DFT results

Within BLYP, a (001)-oriented surface of Ir$_{8}$Rh$_{2}$Co (space group C2/m) (11.6 Å slab) is found to have an electron work function of 4.3 eV. The (10-10) surface of Co5Ni (space group P-62m) (14.8 Å film) was studied in BEEF-vdW, where its electron work function equals 4.6 eV. A (100) surface slab of Sc$_{2}$Pt$_{2}$Ga (thickness: approx. 8 Å, indexing: ordered cell) was studied in r²SCAN, where its electron work function equals 4.2 eV. A (100)-oriented surface of RuCoSi$_{2}$ (space group P2$_{1}$) (9.1 Å slab) was studied in GGA-PBEsol, where its electron work function equals 4.5 eV. A (11$\bar{2}$0)-oriented surface of VSnO$_{2}$ (space group R$\bar{3}$m) (9.1 Å slab) was studied in HSE03 (remark: doubtful: this k-mesh is coarse for a metal), where its electron work function equals 3.9 eV. The (110) surface of TiCrMnAl (space group F-43m) (4.2 Å film) was studied in DFT-LDA (remark: doubtful), where its electron work function equals 4.1 eV. A (100)-oriented surface of HfGa$_{2}$ (space group Cmmm) (7.9 Å slab) was studied in GGA-PBEsol, where its electron work function equals 4.3 eV. Within r2SCAN+SOC, a (111)-oriented surface of Y$_{6}$Al$_{2}$C (space group Fm$\bar{3}$m) (5.5 Å slab) is found to have an electron work function of 3.7 eV. Within HSE, a (100)-oriented surface of Fe$_{4}$Ni$_{5}$ (space group I4/mmm) (15.0 Å slab) is found to have an electron work function of 4.2 eV. A (010)-oriented surface of ScIn$_{2}$GaN$_{4}$ (space group Cm) (8.0 Å slab) was studied in r2SCAN+D3(BJ)-ATM, where its electron work function equals 4.4 eV. Within SOGGA, a (11$\bar{2}$0)-oriented surface of CoNi$_{4}$Cu$_{3}$ (space group P3m1) (6.2 Å slab) is found to have an electron work function of 4.5 eV. The (110) surface of Y3Co2Zn (space group P4/mmm) (9.4 Å film) was studied in DFT-LDA, where its electron work function equals 2.9 eV. A (100)-oriented surface of ordered ZrIn$_{0.5}$Al$_{0.5}$ (space group I$\bar{4}$m2) (4.1 Å slab) was studied in r²SCAN, where its electron work function equals 3.8 eV. Within r2SCAN+rVV10, a nanosheet of TiSbSe$_{4}$ (space group C2/m) (3 monolayers) (remark: doubtful) is found to have an electron work function of 5.7 eV. Within HISS, a (110)-oriented surface of Sc$_{4}$Zr (space group I4/m) (10.1 Å slab) is found to have an electron work function of 3.0 eV. A (10$\bar{1}$1)-oriented surface of Sn$_{4}$SbP$_{2}$ (space group R$\bar{3}$m) (3.5 Å slab) was studied in GGA-PBEsol, where its electron work function equals 4.3 eV. A (101)-oriented surface of Pd$_{3}$Al (space group I4/mcm) (6.7 Å slab) was studied in HSE, where its electron work function equals 4.8 eV. A (110)-oriented surface of WIr$_{2}$Al (space group P4/mmm) (4.0 Å slab) was studied in HSE, where its electron work function equals 4.9 eV. A (110)-oriented surface of NbRh$_{2}$Al$_{3}$ (space group P4/mmm) (10.4 Å slab) was studied in MS-PBEl, where its electron work function equals 4.5 eV. Within r²SCAN, a (100)-oriented surface of PtPb$_{2}$ (space group I4/mcm) (10.5 Å slab) is found to have an electron work function of 3.8 eV. Within HISS+SOC, a (110)-oriented surface of MoPtPdNi (space group P4mm) (3.8 Å slab) is found to have an electron work function of 4.8 eV. Within WC, a (010)-oriented surface of Ag$_{3}$Cd$_{2}$BiO$_{6}$ (space group C2/m) (15.2 Å slab) (remark: doubtful) is found to have an electron work function of 5.2 eV. A (110)-oriented surface of Hf$_{5}$Mn$_{4}$Fe (space group P4/mmm) (8.8 Å slab) was studied in r²SCAN, where its electron work function equals 4.2 eV. A (101)-oriented surface of NbRu$_{5}$Si$_{4}$ (space group P4/mmm) (8.6 Å slab) was studied in r2SCAN+rVV10, where its electron work function equals 4.3 eV.